Computed values

According to hybrid DFT (HSE06), a Tc-on-Ga substitution in β-Ga$_{2}$O$_{3}$ (C2/m, monoclinic) (charge +3, spin 1/2, on the Ga site with 4 O at a mean 1.84 Å, about Cs symmetry, nucleus: Ga with 6 O at 1.87 to 2.18 Å, 3.35 Å from the atom with the most spin) has a C<sub>Q</sub>(⁶⁹Ga) of 8.51 MHz, a η of 0.87, a N↑ − N↓ in the atom's Voronoi cell of 0.002 electrons, a site-projected net spin of s character (PAW sphere) of 0.001 electrons, an atomic p spin population ρ<sub>p</sub> (PAW sphere) of 0.001 electrons and a d-projected spin magnetization within the atom's PAW sphere of 0.001 electrons.